NbMg2N3 (No. 64) by DFT-PBEsol (remark: doubtful) => average electron effective mass 0.78 m_e
BaSrZr3O8 (Cm) by r2SCAN+rVV10 => average electron effective mass 1.74 m_e
MgGaInO4 (No. 160), +1.6% biaxial strain parallel to (0001), zero out-of-plane strain by DFT (LDA) => average electron effective mass 0.24 m_e
pyrite-type SnO2 (Pa-3) by DFT-HSE06 => average electron effective mass 0.19 m_e [measured: SnO2 (P42/mnm): electron mass = 0.3 m_e (density-of-states)]
CsRb2Ag3As2 (R-3m), -3% biaxial strain in the (0001) plane by DFT-PBEsol => average electron effective mass 0.22 m_e
Pb3Cd2Se5 (R-3m), -1% uniaxial strain along [11-20] by DFT-PBEsol (remark: doubtful: the gap is so narrow that the bands may be inverted) => average electron effective mass 0.16 m_e
PdTl2F3Br (No. 38), applied [001]–[100] shear of +2.25% by DFT-HSE06 => average electron effective mass 0.83 m_e
Sb4TeSe3Br4 (P3m1) by r2SCAN+D3(BJ) => average electron effective mass 0.31 m_e
Ti3Pb2O8 (No. 12) by DFT-PBEsol => average electron effective mass 1.28 m_e
HgPb6STe6 (No. 160) by DFT-r2SCAN => average electron effective mass 0.33 m_e
MgBa2F6 (No. 139) by TASK => average electron effective mass 0.71 m_e
FeMgLiO3 (No. 44), -0.75% uniaxial deformation along [001] by DFT-r2SCAN => average electron effective mass 3.17 m_e
RbK5P2 (P3m1) by PBEsol+D3(BJ) (remark: doubtful: the gap is so narrow that the bands may be inverted) => average electron effective mass 0.14 m_e
C14H12N2O4 (No. 2), under an applied pressure of 1.5 GPa by GLLB-SC (remark: doubtful: the cell's symmetry or starting geometry may have kept it from a lower structure) => average electron effective mass 3.36 m_e
CaZnAsI (R-3m), +3.6% shear strain between [1-100] and [0001] by rev-vdW-DF2 => average electron effective mass 0.12 m_e
SnCu2SeS2 (No. 9) by DFT-HSE06 => average electron effective mass 0.10 m_e